* HfO2 (polar orthorhombic, No. 29) doped with Sr and Nb on 6.25% and 12.5% of the cation sites respectively, stress-free, single Hf26Nb4Sr2O64 special quasirandom structure, collective polarization reversal through the Pbcm intermediate with oxygen crossing the cation planes: r²SCAN (remark: the same calculation in r2SCAN+rVV10 missed its lab check; real films switch at far lower fields) intrinsic coercive field from the path's steepest slope (forward) 15.4 MV/cm, intrinsic coercive field from the path's steepest slope (backward) 16.9 MV/cm
* polar orthorhombic (Pca21) ZrO2 with La on 6.25% of the cation sites and compensating vacancies on 1.56% of the O sites, (001) film at -2% biaxial strain, one quasi-random Zr30La2O63 cell, uniform polarization reversal with oxygen crossing the cation planes, through Pbcm: LDA (remark: the same calculation in r2SCAN+rVV10 missed its lab check; real films switch at far lower fields) intrinsic coercive field from the path's steepest slope (forward) 16.5 MV/cm, intrinsic coercive field from the path's steepest slope (backward) 14.5 MV/cm